Calculated properties

r2SCAN meta-GGA predicts that S at the N position next to Li at the Ga position (SN–LiGa) in alpha-gallium mononitride (net spin 1 μB at charge 0 and 0 μB at charge -1) (remark: from an extrapolated curve; such barriers missed their lab check, and real ones can be far lower) has a nonradiative electron capture barrier in the Marcus approximation, charge state 0 before capture of 1.72 eV, a classical hole trapping barrier from configuration-coordinate potential energy curves, defect charge -1 before capture of 0.00 eV and a Marcus barrier height for hole trapping at the defect with charge -1 of 0.00 eV.
rev-vdW-DF2 gives the band of the antisymmetric Si-C stretch of CH3 bonded to Si (mixed with the rock of CH3 bonded to Si; 2 modes per cell) at the reacting site before the step SiMe3* → SiMe2* + Me* (earlier: SiMe3(NMe2) dissociates at its bond to NMe2) on pristine Ir(111) (1.0 nm² cell) an average bond length for the stretching mode of 1.898 Å.
r²SCAN on r²SCAN+rVV10 geometries predicts that a free-standing (001) slab of polar orthorhombic (Pca21) Hf0.5Zr0.5O2 with 6 cation layers (polar axis c, Hf and Zr in alternate planes, 1×2 cell, with 2 × (OH⁻ added on the positive face and H⁺ added on the negative face), doped with 1 Ca for Hf and 1 O vacancy per 53 Å² cell, dopants in the outermost cation layer at the polarization's negative face) (remark: not checked against measurements) has a ΔE_sol per Ca, B1 CaO → m-HfO2 of -0.972 eV per Ca.
r2SCAN meta-GGA predicts that an added silver atom in amorphous SiO2 of normal density made by bond switching (charge +2, mean over cells' lowest sites) (remark: this method missed its lab check; the glass is a bond-switching model) has a nearest-neighbor distance of Ag of 2.26 Å.
PBE0-D3(BJ) on r²SCAN+rVV10 geometries predicts that the reaction Si-O + NH3 → Si-NH2 + H-O of one molecule with one Si-O bond in low-density a-SiO2 (at the bond with the lowest transition state found) (remark: barely checked against measurements; the glass is a bond-switching model; probably about 0.2 eV too low, to judge by coupled cluster on molecules) has a reaction barrier measured from the molecule's most stable state beside the bond of 1.42 eV.
a mean-field microkinetic model on optB88-vdW//rev-vdW-DF2 (worse than guessing on published processes) gives thermal ALD of IrAl on Al/Ir-terminated IrAl(110) from Ir(Me-amd)(CO)2, then Al(CH3)2Cl, then H2 (doses: 10 Pa for 2 s then 100 Pa for 10 s then 100 Pa for 10 s, with 5 s purges, Me-amd: N,N'-dimethylacetamidinate) (remark: this model missed its lab check; growth from the precursor alone may be false; the precursor already loosens a ligand as it lands; the model has no sink for the precursor's carbon, so any that stays limits growth; unlimited, CVD-like growth from an endless supply of gas, with solid AlN favoured) a net Al growth per cycle at 200 °C of 8.4 atoms/nm².
LC-ωPBE-D3(BJ)/SMD//B3LYP-D4 gives HF attack on a Sn(OH)-OSnOH cluster representing SnO with Sn–O bond rupture in aqueous medium (3 further explicit waters, etchant at 1 mol/L, a path on which the metal first binds the new group) (remark: this method missed its lab check; no saddle was found, so a constrained structure stands in for it; includes the metal's uptake of water; the metal may hold too few waters; forms with a further bridge, which can be much lower, were left out) a free energy of the second transition state (Sn–O bond breaking) relative to the isolated reactants at 25 °C of -85.7 kJ mol⁻¹.
r²SCAN-D4/SMD//B3LYP-D4 gives the aqueous cleavage of the Ge-Si bond of GeH(SiH3)F-SiH3 (a cluster model of SiGe) by OH⁻ (3 further explicit waters, etchant at 1 mol/L, associative path) (remark: this method missed its lab check; ωB97M-V's barriers for Ge and SiGe are far above those from measured etch rates) a Gibbs free energy barrier at 25 °C (largest rise from the reactants or any preceding minimum) of 110.2 kJ mol⁻¹ and a common logarithm of the transition-state theory (TST) rate per bond per second in 1 molar etchant at 25 °C of -6.5.
PBEsol ΔSCF on r²SCAN+rVV10 geometries gives an N atom (bonded to 2 C and Ta, and to Ga of the surface) of intact adsorbed Ta(NMe2)5 on bare GaAs(110) (coverage 0.74 per nm²) (remark: its lab check passed, but had no case like this) a N 1s binding energy (referenced to the vacuum level of the adsorbate-free surface, calibrated to one measured line) of 403.28 eV.
HSE06-D3(BJ)//r²SCAN+rVV10 predicts that the etch step (*C)3CH + HCl(g) → (*C)3CCl + H2(g) (HCl replacing H) on 1 ML H on diamond(111), i.e. one H atom per top-layer C atom (0.88 nm² cell) (remark: not checked against measurements) has an energy change on adsorption of the intact reactant (negative if bound) of -0.16 eV, a net energy change from isolated reactants to isolated products of 0.68 eV, a reaction energy before product desorption (relative to isolated reactants) of 0.62 eV and a desorption energy of the gas-phase product of 0.06 eV.
PBEsol on HSE06 geometries gives La at the Zr position next to Cl at the O position (LaZr–ClO) in monoclinic zirconium(IV) oxide (charge -1, spin 1/2, on the O site with 3 Zr at a mean 2.09 Å, about C1 symmetry, nucleus: Zr with 6 O at 2.05 to 2.30 Å and 1 Cl at 2.49 Å, with the most spin) (remark: hardly checked against measurements for such a metal; the orbital term is left out, and may be large; the isotropic part lacks core polarization) an axial hyperfine parameter b of ⁹¹Zr (defined by A∥ = a + 2b) of 8.60 MHz.
transition-state theory on r²SCAN+rVV10 gives the reaction N-H* + SiHMe(OEt)2 → N-SiHMe(OEt)* + EtOH (first ligand exchange) on β-Si3N4(0001) with 6.0 NH2 and 6.0 NH per nm² (1.50 nm² cell) (remark: this method missed its lab check on barriers; a higher saddle may lie on the way) a base-10 logarithm of the forward reaction rate constant (s⁻¹) from the adsorbed complex at 100 °C of -4.8, a base-10 logarithm of the forward reaction rate constant (s⁻¹) from the adsorbed complex at 200 °C of -1.3, a base-10 logarithm of the forward reaction rate constant (s⁻¹) from the adsorbed complex at 300 °C of 1.0 and a base-10 logarithm of the forward reaction rate constant (s⁻¹) from the adsorbed complex at 400 °C of 2.6.